Simulation summary

Within r2SCAN+SOC, HgZn3O4 (Pmn21) (remark: The undoped crystal's own electrons and holes change the coefficient by 10 μV/K or more up to 10¹⁹ per cm³ at 300 K, up to 10²⁰ at 600 K and up to 10²⁰ at 900 K, and the second set's often at heavier doping and lower temperature too. Those values, of which some even have their sign reversed, hang on the gap, and on giving electrons and holes the same relaxation time. r2SCAN usually makes a gap too narrow. HSE06 gives these bands a gap of 1.22 eV) is found to have an intrinsic σ/τ along the a axis at room temperature of 0.30 ×10¹⁸ per Ω m s, an intrinsic σ/τ along the a axis at 600 K of 1.4 ×10¹⁸ per Ω m s, an intrinsic σ/τ along the a axis at 900 K of 3.1 ×10¹⁸ per Ω m s, a σbb/τ at zero doping and T = 300 K of 0.24 ×10¹⁸ per Ω m s, a σbb/τ at zero doping and T = 600 K of 1.2 ×10¹⁸ per Ω m s and a σbb/τ at zero doping and T = 900 K of 2.8 ×10¹⁸ per Ω m s.
Within HSE06+SOC, electrons in rhombohedral bismuth magnesium oxide BiMgO₃ (R3) is found to have a thermoelectric power at 900 K and a carrier density of 1e+18 cm⁻³ of -657 μV/K, a thermoelectric power at 900 K and a carrier density of 1e+19 cm⁻³ of -459 μV/K, a thermoelectric power at 900 K and a carrier density of 1e+20 cm⁻³ of -265 μV/K and a thermoelectric power at 900 K and a carrier density of 1e+21 cm⁻³ of -103 μV/K.
rhombohedral rubidium gadolinium oxide RbGdO₂ (R3̄m) was studied in r2SCAN meta-GGA, where its avg. on-site spring constant k of Rb equals 50 N/m, its avg. on-site spring constant k of Gd equals 210 N/m and its avg. on-site spring constant k of O equals 113 N/m.
triclinic CuC₃N₃H₄Br (P1̄) was studied in r2SCAN and r2SCAN+rVV10, where its largest ωLO among the polar modes equals 3260 cm-1.